ordered Cd₀.₇₅Zn₀.₂₅Se (Pm, No. 6) / DFT (r2SCAN) / harmonic mean of the directional hole effective masses: 0.296 m_e
Y₃CrB₇ (Cmcm, No. 63) / DFT-PBE / net spin moment: 0.07 Bohr magnetons per atom